- La6In2NO (#225), neutral oxygen monovacancy (VO), 40-atom host supercell, chemical potentials taken from the elemental phases: OFR2 (remark: doubtful: it includes the strain energy of another functional's geometry) defect formation energy 6.85 eV
- FrInO2 (110) surface (#122), slab thickness = 6.7 Å: r²SCAN E_vac − E_CBM 2.84 eV
- Rb2ZrBr5Cl (#107): r²SCAN (remark: doubtful) CBM effective mass 1.64 m_0
- Ni3AsS, (010) slab, roughly 13 angstroms thick, using the ordered phase's crystallographic axes, outermost sulfur atoms replaced by oxygen: GAM computed electronic band gap 0.00 eV
- CaY2O2 (I4/mmm), (100) surface, 9.7 Å film: BEEF-vdW computed electronic band gap 0.00 eV
- MgCu6Al (#187), aluminum-site zinc (ZnAl), 1 out of 6: r²SCAN lattice parameter along the a axis 5.205 angstrom, c-axis length 4.240 angstrom, mean dopant-site bond length (CN = 12) 2.604 angstrom, relative change in volume per atom -0.075 %
- BaCaCuBiO5 (P4mm): r²SCAN largest single-site spin moment (m_max) 0.000 μ_B
- orthorhombic BaSi2, silicon-site rhenium (ReSi) (site 2 of 3), 1 out of 16: AM05 total spin magnetic moment of the cell 0.991 μ_B, largest single-site spin moment (m_max) 0.563 μ_B
- Zn6S5Se (10-10) surface (#157), slab thickness = 5.7 Å: GGA-PBEsol computed smallest direct gap 2.692 eV
- CaInVF6 (#149), neutral native calcium interstitial (Ca_i), 27-site supercell: PBEsol+DMFT long-time d-shell moment in the paramagnet (maximum over sites) 2.954 μ_B, largest instantaneous d-electron local moment 2.998 μ_B
- MgZr2Mo (P4/mmm): mBEEF D(E) averaged from about 0.2 eV below to about 0.2 eV above E_F 0.917 states/eV per atom, mean Fermi velocity ⟨v_F⟩ 3.333 10⁵ m/s
- Ru4Ni3, (100) film, about 8 Å thick ({221} on the underlying cubic axes), with Fe for the outermost Ru: GGA-PBEsol D(E) averaged from about 0.2 eV below to about 0.2 eV above E_F 1.303 states/eV per atom, degree of spin polarisation around E_F -9.70 %, largest single-site spin moment (m_max) 2.819 μ_B
- Fr2RbGaF6 (Fm-3m), Ge substituting for Ga, 1 in 4: HSE computed largest eigenvalue gap in the neighborhood of the Fermi level 5.157 eV, computed HOMO-LUMO energy gap ΔE_HL 1.398 eV, total spin magnetic moment of the cell 1 μ_B, largest single-site spin moment (m_max) 0.311 μ_B
- Y2Pd2In (100) surface (#127), slab thickness = 15.3 Å: r²SCAN WF 3.24 eV
- B11 TiAg (P4/nmm), Zr substituting for Ti, 1 in 16: PET-MAD-S 1.6 (machine-learned potential) ΔE_sub 0.18 eV
- rock-salt InSe (#225): GGA-PBEsol lattice parameter along the a axis 5.811 angstrom